Q: What does r2SCAN give for Np-237 Mossbauer data on NpBa2Na3O6 (space group C2/m)?
A: The neptunium isomer shift referenced to NpAl2 is -37 mm/s.